Computed values

At the PBE0-D3(BJ) level, gaseous SeMe(OH) shows a Se-C distance (centre to ligand) of 1.932 Å, a Se-O distance (centre to ligand) of 1.804 Å, an intrinsic atomic orbital charge on the central Se of 0.42 e and a Bader charge on the central Se of 0.57 e.